PET-OMat-S+D3(BJ) (machine-learned potential) predicts that HfZr2S3Se3 in Cm, No. 8 has a heat of formation of -1.51 eV/atom.
SevenNet-0 (machine-learned potential) gives TaIr2Co in Ama2, No. 40 a V/N of 14.3 Å³/atom.
AM05 predicts that Zr7Te in Fm-3m, No. 225 has a density of states N(E) averaged over approximately EF ± 0.2 eV of 1.165 states/eV per atom.
rev-vdW-DF2 gives AgBi in Pmma, No. 51 (at the lattice parameters of CuBi) a density of states N(E) averaged over approximately EF ± 0.2 eV of 0.357 states/eV per atom.
LDA gives Co3PtNi2 in P2/m (+2.25% uniaxial strain along [010]) a calculated VBM–CBM gap of 0.00 eV.
PBEsol gives Pb3O4 in Pbam a calculated smallest valence-to-conduction band gap at the same k-point of 1.568 eV.
PBEsol gives Cu2HgSnS4 in C2, No. 5 a ΔE vs. I-42m order of 2.498 meV per atom.
HSE06 predicts that Sc2O2Se in P-3m1 has a conduction-band effective mass of 0.70 m_0.